Calculated properties

amorphous HfO2 with 6.7 OH/nm², reaction [C7H17NO2Si]H* + Hf(NMe2)4 → [C7H17NO2Si]Hf(NMe2)3* + HNMe2 (Hf(NMe2)4 = tetrakis(dimethylamido)hafnium) at a full inhibitor layer of (3-aminopropyl)triethoxysilane (bound by APTES + H* → SiC7H18NO2* + C2H6O; 1.7 per nm²), 1.19 nm² cell, gas at 10 Pa
functional: transition-state theory on optB88-vdW//r²SCAN+rVV10
remark: not checked against measurements; one patch of a glass that a learned potential made; with estimated vibrations
Arrhenius activation energy for reaction from the adsorbed state (250 °C): 0.68 eV
log10 of the forward rate constant from the adsorbed state (s⁻¹) at 250 °C: 5.5
base-10 logarithm of the reactive sticking coefficient, 250 °C: -3.8

bare Cu(111) surface, TiI4 adsorbed on a full inhibitor layer of butanethiol (bound by BuSH → C4H9S* + ½ H2; 6.1 per nm²), 1.48 nm² cell
functional: transition-state theory on optB88-vdW//r²SCAN+rVV10
remark: not checked against measurements; with estimated vibrations
log10 of the rate constant for non-dissociative desorption in s⁻¹ at 250 °C: 11.5
log10 of the rate constant for non-dissociative desorption in s⁻¹ at 400 °C: 12.8

hydroxylated wurtzite ZnO(0001), with 5.6 bridging OH per nm², MoCl5 adsorbed on a full inhibitor layer of (dimethylamino)trimethylsilane (bound by SiMe3(NMe2) + H* → SiC3H9* + C2H7N; 2.8 per nm²), 1.44 nm² cell
functional: HSE06-D3(BJ)//r²SCAN+rVV10
remark: not checked against measurements; its electronic state is in doubt; the polar slab has an unscreened field
adsorption energy of the intact molecule, negative when bound: -0.37 eV

amorphous SiO2 with 4.1 OH/nm², reaction O-H* + RuO4 → O-RuO3(OH)* at a full inhibitor layer of (dimethylamino)dimethyl(octyl)silane (bound by SiMe2(nOct)(NMe2) + H* → SiC10H23* + C2H7N; 2.8 per nm²), less one molecule per cell,, 1.45 nm² cell
functional: r²SCAN+rVV10
remark: not checked against measurements; an unconfirmed saddle; one patch of a glass that a learned potential made; the reference layer relaxed to a lower form; the slab has a lower form
transition-state energy relative to the separated reactants: 0.78 eV
barrier height measured from the adsorbed state: 1.23 eV
inhibitor-induced shift in transition-state energy (inhibited minus uninhibited surface, each at its best site): 0.14 eV

bare Ru(0001) surface, reaction TiI4 → TiI3* + I* at a full inhibitor layer of butanethiol (bound by BuSH → C4H9S* + ½ H2; 5.7 per nm²), 1.57 nm² cell, gas at 10 Pa
functional: transition-state theory on optB88-vdW//r²SCAN+rVV10
remark: not checked against measurements; from a constrained structure, not a true saddle; its electronic state is in doubt; the final products' energy is unknown; the inhibitors move aside, over an unknown barrier; the top may be a constrained point on the way into the layer; with estimated vibrations
log10 of the site-normalized net reaction rate in s⁻¹ at 250 °C, with competing channels neglected: -35.8
log10 of the site-normalized net reaction rate in s⁻¹ at 400 °C, with competing channels neglected: -28.1
log10 of the site-normalized net reaction rate in s⁻¹ at 550 °C, with competing channels neglected: -23.1

amorphous MoO3, OH coverage 4.1 nm⁻² (native MoOx model), reaction [C2H5O]* + MoO2Cl2 → Cl* + [C2H5O]MoO2Cl at a full inhibitor layer of ethanol (bound by EtOH + OH* → C2H5O* + H2O; 3.4 per nm²), 1.46 nm² cell
functional: ωB97M-V//r²SCAN+rVV10
remark: not checked against measurements; one patch of a glass that a learned potential made
energy of the adsorbed products relative to the separated reactants: -0.57 eV
ΔE_rxn (separated reactants → separated products): 0.23 eV

bare W(110), reaction CH3S* → CH3* + S* at a full inhibitor layer of methanethiol (bound by MeSH → CH3S* + ½ H2; 8.1 per nm²), 1.48 nm² cell
functional: transition-state theory on optB88-vdW//r²SCAN+rVV10
remark: r2SCAN+rVV10 missed its lab check on layers' densities and losses; a higher saddle may lie on the way; other bonds change too; the products may lie far above their lowest places; with estimated vibrations
log kb (base 10, backward reaction, s⁻¹) at 250 °C: 6.5

clean (100)-oriented TiN surface, ZrCl4 adsorbed on a full inhibitor layer of aniline (bound by aniline → C6H6N* + ½ H2; 4.5 per nm²), less one molecule per cell,, 1.78 nm² cell, gas at 10 Pa
functional: transition-state theory on rev-vdW-DF2//r²SCAN+rVV10
remark: not checked against measurements; its electronic state is in doubt; with estimated vibrations
log10(θ) at adsorption-desorption equilibrium for the intact molecule, 250 °C, reactions ignored: -2.8

distorted bare cubic TaN(100) surface, trichloro(cyclopentadienyl)hafnium adsorbed, 1.54 nm² cell
functional: r²SCAN+rVV10
remark: not checked against measurements; a structure isn't fully relaxed; its electronic state is in doubt; the ideal slab's distortion is peculiar to this cell
adsorption energy of the intact molecule, negative when bound: -3.68 eV

a-Al2O3 (F coverage: 7.2 nm⁻²), reaction Hf(NEtMe)4 → Hf(NEtMe)3* + NEtMe* (Hf(NEtMe)4 = tetrakis(ethylmethylamido)hafnium), 2.22 nm² cell, gas at 10 Pa
functional: transition-state theory on ωB97M-V//r²SCAN+rVV10
remark: r2SCAN+rVV10 missed its lab check on sticking probabilities; one patch of a glass that a learned potential made; the slab has a lower form
log kb (base 10, backward reaction, s⁻¹) at 250 °C: -6.2
base-10 logarithm of the reactive sticking coefficient, 250 °C: 0.0

bare Mo(110) surface, reaction Al(iBu)3 → C12H26Al* + H* (by C-H scission; Al(iBu)3 = triisobutylaluminium) at a full inhibitor layer of butanethiol (bound by BuSH → C4H9S* + ½ H2; 5.9 per nm²), less one molecule per cell,, 1.54 nm² cell
functional: rev-vdW-DF2//r²SCAN+rVV10
remark: not checked against measurements; an unconfirmed saddle
transition-state energy relative to the separated reactants: 0.91 eV
barrier height measured from the adsorbed state: 1.55 eV
inhibitor-induced shift in transition-state energy (inhibited minus uninhibited surface, each at its best site): 3.04 eV

Si(100)-(2×1), with one OH and one H on each dimer, and every OH on the same side of the row, reaction Si-H* + MoCl5 → Si-Cl* + MoHCl4, 1.18 nm² cell
functional: r²SCAN+rVV10
length of the new Si-Cl bond in the product: 2.10 Å